Computed values

At the DFT-LDA level, Pb5SnS6 (No. 10) (remark: doubtful: the gap is so narrow that the bands may be crossed or inverted) shows a calculated band-gap energy of 0.1 eV.

At the WC level, a (0001) slab of Ga2PAs (with a thickness of about 13 Å) shows a calculated band-gap energy of 0.0 eV.

At the HSE06 hybrid DFT level, the (010) surface of Pd5Te (Cmmm) (11.5 Å film) shows a calculated band-gap energy of 0.0 eV. In the lab, bulk Pd5Te (phase not stated) shows a band gap of 0 eV (a metal, no gap).

At the r2SCAN meta-GGA level, B20 manganese silicide (No. 198) shows a calculated band-gap energy of 0.0 eV. As measured, MnSi (P213) has a band gap of 0 eV (a metal, no gap).

At the HSE06 hybrid DFT level, Pb3SnTe3S (No. 8) shows a calculated band-gap energy of 0.9 eV.

According to SOGGA, a (11-20) slab of RbTeF6 (with a thickness of about 8 Å, orientation given in the ordered crystal's own axes) has a calculated band-gap energy of 0.0 eV.

According to r2SCAN meta-GGA, Mo2CoB2 (No. 71) has a calculated band-gap energy of 0.0 eV.

At the HSE03 level, Zr2Co3Al(10-10) surface (No. 194) (4.4 Å thick film) shows a calculated band-gap energy of 0.0 eV.

At the HSE06+D3(BJ) level, KOsOCl4 (C2/m) shows a calculated band-gap energy of 0.0 eV.

According to r2SCAN meta-GGA, Ga2Al2BAs5(11-20) surface (No. 160) (5.8 Å thick film) has a calculated band-gap energy of 0.2 eV.

At the HISS level, La2YNi(001) surface (No. 62) (9.4 Å thick film) shows a calculated band-gap energy of 0.0 eV.

At the HISS level, Fe3Co2Ni(110) surface (No. 99) (3.5 Å thick film) shows a calculated band-gap energy of 0.0 eV.